DFT results

With MACE-MPA-0 (machine-learned potential), we obtain for yttrium scandium indium nitride (YSc$_{2}$In$_{2}$N$_{5}$) (R-3m, #166) ((11-20) biaxial strain, ε = -0.5%) a V/N of 12.6 Å3/atom. Calculations on Nb$_{2}$W$_{2}$CN (P4mm, #99) with r2SCAN+rVV10 yield a V/N of 12.8 Å3/atom.